First-principles data

When ordered Hf0.25Zr0.5Ti0.25O2 (Cm) is calculated with r2SCAN, the min. Ti–1NN distance is 1.929 Å and the maximum first-shell Ti–neighbour separation r_max is 2.032 Å.

When Ti3VO8 (C2/m) is calculated with PBEsol, the min. Ti–1NN distance is 1.927 Å and the maximum first-shell Ti–neighbour separation r_max is 1.979 Å.

We ran PBE+D3(BJ) on Pt1 S4 Ti1 (P2/m) and found that its min. Ti–1NN distance is 2.414 Å and its maximum first-shell Ti–neighbour separation r_max is 2.437 Å.

When Ge1 Si1 Ti1 (C2/c) is calculated with PBE, the min. Ti–1NN distance is 2.595 Å and the maximum first-shell Ti–neighbour separation r_max is 2.871 Å.

When Y2HfTiO7 (Cm) is calculated with PBE, the min. Ti–1NN distance is 1.800 Å and the maximum first-shell Ti–neighbour separation r_max is 1.928 Å.

When Ni1 Si4 Ti3 (Pm) is calculated with PBEsol, the min. Ti–1NN distance is 2.485 Å and the maximum first-shell Ti–neighbour separation r_max is 2.857 Å.

When ordered Hf0.25Ti0.75Si (Pm) is calculated with PBEsol, the min. Ti–1NN distance is 2.544 Å and the maximum first-shell Ti–neighbour separation r_max is 2.815 Å.

We ran PBEsol on N3 Nb2 Ti1 (C2/m) and found that its min. Ti–1NN distance is 2.096 Å and its maximum first-shell Ti–neighbour separation r_max is 2.131 Å.

When HfTi2NiSi4 (Pm) is calculated with PBEsol, the min. Ti–1NN distance is 2.511 Å and the maximum first-shell Ti–neighbour separation r_max is 2.950 Å.

We ran PBE+D3(BJ) on Hf3TiTe8 (P2/m) and found that its min. Ti–1NN distance is 2.782 Å and its maximum first-shell Ti–neighbour separation r_max is 2.789 Å.

We ran r2SCAN on HfNb2TiO8 (Pm) and found that its min. Ti–1NN distance is 1.950 Å and its maximum first-shell Ti–neighbour separation r_max is 2.025 Å.

When TiCrN2 (P2/m) is calculated with PBEsol, the min. Ti–1NN distance is 2.015 Å and the maximum first-shell Ti–neighbour separation r_max is 2.146 Å.

We ran PBE on ordered Zr0.4Ti0.6N (C2/m) and found that its min. Ti–1NN distance is 2.116 Å and its maximum first-shell Ti–neighbour separation r_max is 2.229 Å.

We ran r2SCAN on Ni1 Si8 Ti7 (Pm) and found that its min. Ti–1NN distance is 2.497 Å and its maximum first-shell Ti–neighbour separation r_max is 2.854 Å.